Calculated properties

interstitial H in the near-interface region of a pseudomorphic Al0.25Ga0.75As/GaAs(001) heterostructure (depth 0.1 Å in GaAs from interface 1, 1 As + 1 Ga neighbours for q = +1, 1 Ga for q = -1) was studied in HSE06 hybrid DFT (remark: one site in one model), where its net spin moment of the cell at charge 0 equals 1 Bohr magnetons, its H–Ga bond length, the shortest bond of the H atom, in charge state 0 equals 1.674 Å, its Q(H) from IAO analysis, charge state 0 equals -0.07 e and its highest Hirshfeld atomic spin density, on As, q = 0 equals 0.33 Bohr magnetons.